Simulation summary

Formula & Symmetry & Case & Theory & Volume [Å³/atom] \\
\hline
WIrO4 & Cmmm, no. 65 & (100)-plane biaxial strain: -0.5% & PET-OMAD-S (machine-learned potential) & 10.9 \\